Calculated properties

beta-lithium nitride [P63/mmc] (+3% shear, axes [11-20] and [1-100]) was studied in BLYP, where its me* equals 0.39 m_e.